compound  system  theory  remark  result
gas-phase abstraction by Cl from Co(acetylacetonate)2, giving Co(CH3C(O)CHC(CH2)O)(acetylacetonate) + HCl  acac: acetylacetonate  transition-state theory with Eckart tunneling on ωB97M-V//ωB97X-D3(BJ)  not checked against measurements  log10 of the ratio of reaction rate to collision rate at 100 °C in the high-pressure limit -1.3; log10 of the ratio of reaction rate to collision rate at 200 °C in the high-pressure limit -1.5; log10 of the ratio of reaction rate to collision rate at 300 °C in the high-pressure limit -1.7; log10 of the ratio of reaction rate to collision rate at 400 °C in the high-pressure limit -1.7
reaction IrCl3(g) + SiHCl3(g) → Ir(SiCl3)Cl2(g) + HCl(g)  -  transition-state theory with Eckart tunneling on ωB97M-V//ωB97X-D3(BJ)  not checked against measurements; overstated, as the saddle lies below the reactants; strong spin-orbit coupling is left out  log10 of the ratio of reaction rate to collision rate at 100 °C in the high-pressure limit -0.3; log10 of the ratio of reaction rate to collision rate at 200 °C in the high-pressure limit -1.2; log10 of the ratio of reaction rate to collision rate at 300 °C in the high-pressure limit -1.9; log10 of the ratio of reaction rate to collision rate at 400 °C in the high-pressure limit -2.4
gas-phase proton-transfer reaction Ta(CH3)3Cl2 + CH3CH2OH → Ta(CH3CH2O)(CH3)2Cl2 + CH4  -  transition-state theory with Eckart tunneling on ωB97M-V//ωB97X-D3(BJ)  this method missed its lab check on rates  log10 of the ratio of reaction rate to collision rate at 100 °C in the high-pressure limit -10.1; log10 of the ratio of reaction rate to collision rate at 200 °C in the high-pressure limit -9.3; log10 of the ratio of reaction rate to collision rate at 300 °C in the high-pressure limit -8.8; log10 of the ratio of reaction rate to collision rate at 400 °C in the high-pressure limit -8.4
bimolecular oxidative-addition reaction between W(CO)5(g) and H2S(g) producing WH(SH)(CO)5(g)  -  transition-state theory with Eckart tunneling on ωB97M-V//ωB97X-D3(BJ)  this method missed its lab check on rates; overstated, as the saddle lies below the reactants; may be far slower at low pressure  log10 of the ratio of reaction rate to collision rate at 100 °C in the high-pressure limit -0.4; log10 of the ratio of reaction rate to collision rate at 200 °C in the high-pressure limit -0.9; log10 of the ratio of reaction rate to collision rate at 300 °C in the high-pressure limit -1.3; log10 of the ratio of reaction rate to collision rate at 400 °C in the high-pressure limit -1.6
gas-phase proton-transfer reaction Hf(OH)3Cl + H2O → Hf(OH)4 + HCl  -  transition-state theory with Eckart tunneling on ωB97M-V//ωB97X-D3(BJ)  this method missed its lab check on rates  log10 of the ratio of reaction rate to collision rate at 100 °C in the high-pressure limit -7.3; log10 of the ratio of reaction rate to collision rate at 200 °C in the high-pressure limit -6.6; log10 of the ratio of reaction rate to collision rate at 300 °C in the high-pressure limit -6.2; log10 of the ratio of reaction rate to collision rate at 400 °C in the high-pressure limit -5.8
gas-phase proton-transfer reaction TaI5 + H2O2 → Ta(OOH)I4 + HI  -  transition-state theory with Eckart tunneling on ωB97M-V//ωB97X-D3(BJ)  this method missed its lab check on rates  log10 of the ratio of reaction rate to collision rate at 100 °C in the high-pressure limit -8.2; log10 of the ratio of reaction rate to collision rate at 200 °C in the high-pressure limit -7.7; log10 of the ratio of reaction rate to collision rate at 300 °C in the high-pressure limit -7.3; log10 of the ratio of reaction rate to collision rate at 400 °C in the high-pressure limit -6.9
bimolecular gas-phase exchange TaBr5 + SiH(CH3)3 → TaHBr4 + SiBr(CH3)3  -  transition-state theory with Eckart tunneling on ωB97M-V//ωB97X-D3(BJ)  not checked against measurements  log10 of the ratio of reaction rate to collision rate at 100 °C in the high-pressure limit -11.3; log10 of the ratio of reaction rate to collision rate at 200 °C in the high-pressure limit -10.1; log10 of the ratio of reaction rate to collision rate at 300 °C in the high-pressure limit -9.3; log10 of the ratio of reaction rate to collision rate at 400 °C in the high-pressure limit -8.8
gas-phase ligand exchange between Ti(CH3CH(CH3)O)4 and SiH2Cl2 giving Ti(CH3CH(CH3)O)3Cl and SiH2ClOCH(CH3)2  -  transition-state theory with Eckart tunneling on ωB97M-V//ωB97X-D3(BJ)  not checked against measurements; overstated, as the saddle lies below the reactants  log10 of the ratio of reaction rate to collision rate at 100 °C in the high-pressure limit -7.3; log10 of the ratio of reaction rate to collision rate at 200 °C in the high-pressure limit -7.2; log10 of the ratio of reaction rate to collision rate at 300 °C in the high-pressure limit -7.1; log10 of the ratio of reaction rate to collision rate at 400 °C in the high-pressure limit -7.1
gas-phase ligand exchange MoHCp(CO)3 + SiH3N(CH3)2 → Mo(N(CH3)2)Cp(CO)3 + SiH4  -  transition-state theory with Eckart tunneling on ωB97M-V//ωB97X-D3(BJ)  not checked against measurements; part of the path wasn't followed, so the barrier may be higher  log10 of the ratio of reaction rate to collision rate at 100 °C in the high-pressure limit -41.7; log10 of the ratio of reaction rate to collision rate at 200 °C in the high-pressure limit -34.4; log10 of the ratio of reaction rate to collision rate at 300 °C in the high-pressure limit -29.6; log10 of the ratio of reaction rate to collision rate at 400 °C in the high-pressure limit -26.2
the gas-phase ligand exchange Ru(CH3)2Cl2 + Al(CH3)3 → Ru(CH3)3Cl + Al(CH3)2Cl  -  transition-state theory with Eckart tunneling on ωB97M-V//ωB97X-D3(BJ)  not checked against measurements; in ωB97M-V at 300 °C it's limited by collisions, so only an upper bound; needs a change of spin, so may be far slower; overstated, as the saddle lies below the reactants  log10 of the per-collision reaction probability at 100 °C for the triplet pathway in the high-pressure limit 0.0; log10 of the per-collision reaction probability at 200 °C for the triplet pathway in the high-pressure limit 0.0; log10 of the per-collision reaction probability at 300 °C for the triplet pathway in the high-pressure limit 0.0; log10 of the per-collision reaction probability at 400 °C for the triplet pathway in the high-pressure limit -0.3
vapor-phase conversion of TaI5 to Ta((CH3)3CNH)I4 by protonolysis with (CH3)3CNH2 (byproduct HI)  -  transition-state theory with Eckart tunneling on ωB97M-V//ωB97X-D3(BJ)  this method missed its lab check on rates  log10 of the ratio of reaction rate to collision rate at 100 °C in the high-pressure limit -11.3; log10 of the ratio of reaction rate to collision rate at 200 °C in the high-pressure limit -10.3; log10 of the ratio of reaction rate to collision rate at 300 °C in the high-pressure limit -9.6; log10 of the ratio of reaction rate to collision rate at 400 °C in the high-pressure limit -9.1
the gas-phase protolysis RuO(NH2)F3 + NH3 → RuO(NH2)2F2 + HF  -  transition-state theory with Eckart tunneling on ωB97M-V//ωB97X-D3(BJ)  this method missed its lab check on rates; overstated, as the saddle lies below the reactants  log10 of the ratio of reaction rate to collision rate at 100 °C in the high-pressure limit -2.5; log10 of the ratio of reaction rate to collision rate at 200 °C in the high-pressure limit -3.1; log10 of the ratio of reaction rate to collision rate at 300 °C in the high-pressure limit -3.4; log10 of the ratio of reaction rate to collision rate at 400 °C in the high-pressure limit -3.6
gas-phase abstraction MoH2(EtCp)2 + CH3 → MoH(EtCp)2 + CH4  -  transition-state theory with Eckart tunneling on ωB97M-V//ωB97X-D3(BJ)  not checked against measurements  log10 of the ratio of reaction rate to collision rate at 100 °C in the high-pressure limit -4.6; log10 of the ratio of reaction rate to collision rate at 200 °C in the high-pressure limit -4.5; log10 of the ratio of reaction rate to collision rate at 300 °C in the high-pressure limit -4.4; log10 of the ratio of reaction rate to collision rate at 400 °C in the high-pressure limit -4.3